First-principles data

## an O vacancy near the interface of amorphous HfO2 on monolayer WSe2, 2.0 Å into the amorphous HfO2 from interface 1, at a site bonded to 3 Hf
HSE06+D3(BJ) results
remark: one site in one model; one charge is only metastable; the defect moves or rebonds away from this site; includes a wider rearrangement of the stack; a lower structure may be missing; this method missed its lab check; includes rebonding
unrelaxed +1 → +2 transition level above the valence band of monolayer WSe$_{2}$: 0.17 eV
energy gained by relaxing the defect in charge state +2 from the geometry of charge state +1: 1.91 eV
mass-weighted displacement ΔQ between charge states +2 and +1: 19.3 amu^½ Å